RPA@PBEsol predicts that Sc2FeRu (space group P4/mmm) (remark: doubtful: it includes the strain energy of another functional's geometry) has an enthalpy of mixing ΔH_mix from the Pm-3m end members ScFe and ScRu of -17.52 meV atom⁻¹.